Computed values

Li2HgSiS2Se2 (Fmm2) | r2SCAN0 | calculated electronic band gap 3.16 eV
InGa2Al3N6 (P3m1) | GGA-PBEsol (remark: without LO-TO splitting) | top zone-centre optical mode 824 cm-1
Y2AuCu (Pmc21) | TM (remark: doubtful: it includes the strain energy of another functional's geometry) | ΔH_f -0.48 eV/atom
C14H16Cu2N8S4 (P-1), under 0.5 GPa pressure | HSE06+D3(BJ) | maximum site-projected spin moment 0.592 μB